Calculated properties

Formula; Case; Method; Remark; Result
borophosphosilicate glass with a 3:2:14 molar ratio of boron to phosphorus to silicon (model composition Si28B6P4O75); reaction B-O + H2S → B-SH + H-O of one molecule with one B-O bond, product structure for a typical bond of length 1.38 Å, where the B under attack has 3 O neighbors and the departing O has 1 B and 1 P, at 142° to the bond; r2SCAN+rVV10; the glass is a bond-switching model; "Bader charge of the attacked B 2.24 e; Bader charge of the leaving O -1.44 e; Bader charge of the molecule's S -0.58 e; Bader charge of the transferred H 0.68 e"
amorphous sp² network of BN; reaction B-N + H2S → B-SH + H-N of one molecule with one B-N bond, at one 1.48 Å bond picked for a low transition state and for a low product, with the attacked B bonded to 3 N, and the leaving N to 3 B at angles of 102° and 143° to the bond, before the molecule comes; r2SCAN+rVV10; the glass is a bond-switching model; "Bader charge of the attacked B 2.28 e; Bader charge of the leaving N -2.26 e"